Crystal & Case & Theory & Remark & Result \\
\hline
4H-SiC & Zn$_\text{Si}$ center, Si(h) site, total magnetization 1 μ_B (q = -1) and 0 μ_B (q = -2) & DD-r2SCAN & such values missed their lab check & emission linewidth at 0 K for electron capture by the -1 charge state 0.40 eV; spectral width of the emission at T = 0 K (h⁺ capture, initial q = -2) 0.34 eV \\
interstitial O near the a-HfO$_2$/a-InGaZn$_4$O$_7$ interface & 2.4 Å from interface 1 in a-HfO$_2$, coordinated by 3 Hf and 1 O in the +2 charge state and by 4 Hf in the -2 charge state & TASK & one site in one model; shallow levels aren't counted; includes a wider rearrangement of the stack; the defect moves or rebonds away from this site & stable charge state at the a-InGaZn$_4$O$_7$ VBM 2 e; q(E$_F$ = E$_{CBM}$), a-InGaZn$_4$O$_7$ -2 e \\
m-phase HfO$_2$(010) film between TiN(001) contacts with 7.5 added oxygen atoms per square nanometer & Hf atom (bonded to 6 O at 1.99 to 2.17 Å; 2.0 Å from the defect's centre; 3.1 Å into the monoclinic HfO2(010) from the electrode's outer plane) at an O vacancy (4.1 Å into the monoclinic HfO2(010) from the electrode's outer plane) in a stack & r²SCAN & one small model of the interface; includes a wider rearrangement of the stack; atoms move off their sites; the defect has rebonded away from its first site; a lower structure may be missing & ground-state Bader charge of Hf 2.70 e; on-site electron population difference, core-hole state minus ground state, in bands within ~1 eV of E$_F$ 0.23 \\
excess bromine atom in a-TiSi & in one cell, at the highest saddle of the easiest endless path, with nearby atoms Ti 2.42, Ti 2.52, Ti 2.55, Si 2.56, Ti 2.56, Si 2.77, Ti 2.77 Å away & r²SCAN & a learned potential made the glass & Br Bader charge -0.95 e; rough estimate of the partial volume of bromine 26.7 Å3; maximum host-atom displacement d$_{max}$ (found for silicon) 1.20 angstrom \\